DFT results

| crystal | symmetry | system | theory | result |
|---|---|---|---|---|
| SnSi5C4Ge2 | #156 | neutral Ge vacancy (3-fold site), 48 atoms/cell | DFT (r2SCAN) | DOS within ~0.4 eV of EF 0.115 states/eV per atom |
| Ti4PdPt3Sn2Si2 | #35 | - | PBE0 | calculated electronic band gap 1.87 eV |